Calculated properties

PBEsol gives the (10-10) facet of Au1 Ca1 Sb1 in P63mc, #186 (4.0 Å slab) a CBM depth below vacuum of 3.62 eV. HSE12s predicts that the (11-20) facet of PbSb2O6-type MnSb2O6 (7.8 Å slab) has a CBM depth below vacuum of 5.68 eV. AM05 gives the (10-10) facet of Cd2 Mg1 S6 Zn3 in P31m, #157 (17.6 Å slab) a CBM depth below vacuum of 3.78 eV. HSE06 predicts that the (010) facet of F6 Ge2 Pb1 in C2/m, #12 (10.4 Å slab) has a CBM depth below vacuum of 1.82 eV. LDA gives the (11-20) facet of Hg1 I2 Mg1 in R-3m, #166 (12.3 Å slab) a CBM depth below vacuum of 3.74 eV. PBEsol+D3(BJ) gives the (100) facet of Ag2 B2 S1 Se3 in C2, #5 (13.5 Å slab) a CBM depth below vacuum of 3.95 eV. PBEsol gives the (010) surface of RbNa2AuO2 in Pnnm (10.1 Å film) a CBM depth below vacuum of 0.99 eV. r²SCAN gives the (100) facet of H4 Pd1 Rb2 in I4/mmm, #139 (9.0 Å slab) a CBM depth below vacuum of 1.78 eV. LDA gives the (001) facet of Br1 I4 Na5 in I4/mmm, #139 (15.8 Å slab) a CBM depth below vacuum of 2.87 eV. HISS gives a 2D sheet of Mo1 S3 Se1 W1 (remark: doubtful) a CBM depth below vacuum of 4.19 eV. HSE06 predicts that the (100) facet of In1 N1 Sr1 in P4/nmm, #129 (5.8 Å slab) (remark: doubtful: this k-mesh is coarse for a metal) has a CBM depth below vacuum of 3.38 eV. HSE06 gives a (11-20)-oriented slab of Gd2 O3 (about 7 Å thick, with scandium in place of the outermost gadolinium) a CBM depth below vacuum of 1.83 eV. BEEF-vdW gives the (11-20) facet of Hf1 La2 Mg1 O6 in R-3, #148 (5.7 Å slab) a CBM depth below vacuum of 2.54 eV. HSE06@PBE gives a 2D sheet of Ge1 S3 Sn1 in P21/c, #14 (2-layer) a CBM depth below vacuum of 3.53 eV. TASK predicts that the (001) facet of Br1 Te2 Th1 Tl1 in P21/m, #11 (9.1 Å slab) has a CBM depth below vacuum of 3.30 eV. r²SCAN-L predicts that the (010) facet of Hg1 Te3 Zn2 in Cc, #9 (19.8 Å slab) has a CBM depth below vacuum of 4.04 eV. v2-sregTM predicts that a (110) film of BeSnSb2 (about 11 Å thick (on the ordered crystal's own axes), with P for the outermost Sb) has a CBM depth below vacuum of 4.75 eV. HISS predicts that the (100) facet of Cd1 Hg1 S1 Se1 in Pmn21, #31 (6.3 Å slab) has a CBM depth below vacuum of 3.96 eV. HSE12 predicts that the (010) surface of FrAgS in Cmcm (13.7 Å film) has a CBM depth below vacuum of 1.81 eV. HSE06 gives a (100) film of MgCdZn4O6 (about 13 Å thick ({001} on the underlying tetragonal axes), with Sn for the outermost Zn) a CBM depth below vacuum of 3.61 eV. N12-SX gives the (11-20) facet of Cs1 Rb1 Se4 Y2 in P-6m2, #187 (10.4 Å slab) a CBM depth below vacuum of 1.66 eV. HSE06 gives a neutral O monovacancy in a sheet of Ca1 Cl1 O1 (supercell of 24 atoms) a CBM depth below vacuum of 3.09 eV. r²SCAN gives the (010) facet of Cd1 Hg1 Mg1 Te3 in Cm, #8 (6.9 Å slab) a CBM depth below vacuum of 3.61 eV. r²SCAN gives the (110) facet of Nb1 Re1 S2 Te2 in Imm2, #44 (5.1 Å slab) a CBM depth below vacuum of 4.92 eV. HSE12 predicts that the (11-20) facet of Pb3 Se5 Sn2 in R-3m, #166 (4.3 Å slab) has a CBM depth below vacuum of 3.09 eV. PBEsol predicts that the (10-11) facet of Br2 Zr1 in R-3, #148 (14.5 Å slab) has a CBM depth below vacuum of 4.31 eV. PBEsol predicts that the (010) facet of Ca2 Mg1 O6 W1 in P21/c, #14 (5.6 Å slab) has a CBM depth below vacuum of 2.18 eV. r²SCAN predicts that the (11-20) facet of Cd1 S4 Zn3 in R3m, #160 (5.8 Å slab) has a CBM depth below vacuum of 3.54 eV. PBEsol gives the (11-20) facet of Mg1 S1 Se1 Zn1 in R3m, #160 (4.0 Å slab) a CBM depth below vacuum of 3.30 eV. r²SCAN gives the (10-11) facet of Al1 O3 Sn1 in P-31m, #162 (10.8 Å slab) a CBM depth below vacuum of 5.25 eV. MS-B86bl gives the (001) facet of monoclinic GeO2 (9.6 Å slab) a CBM depth below vacuum of 4.98 eV. r²SCAN predicts that the (101) facet of Ba3 Lu2 O6 in I4/mmm, #139 (8.4 Å slab) has a CBM depth below vacuum of 1.15 eV.